Simulation summary

* Sr2PtH4 [I4/mmm], +2% equibiaxial strain in (001): N12-SX mean atomic volume 15 Å3/atom
* Pd3CuIn2 [P4/mmm]: r2SCAN-L near-Fermi-level density of states (DOS, window half-width ≈ 0.2 eV) 0.391 states/eV per atom
* CaScGe2 [Amm2]: hybrid DFT (HSE06) (remark: doubtful: it includes the strain energy of another functional's geometry) E_form -0.7 eV per atom
* Al5Bi2AsSb2 [R3m]: r2SCAN0 calculated band gap 1.4 eV
* Zr3PdAu5Al3 [Imm2]: PET-OMat-S (machine-learned potential) lowest zone-center optical phonon frequency (negative if imaginary) 29.46 1/cm
* CaInFeF6 [P3m1]: DFT (r2SCAN) (remark: without LO-TO splitting) highest-frequency Γ mode without LO–TO splitting 520 1/cm
* Ra2ZnSeO6 [Fm-3m]: DFT (PBEsol) E_form -1.8 eV per atom
* BeAlGaTe3Se [P1]: DFT (r2SCAN) E_form -0.6 eV per atom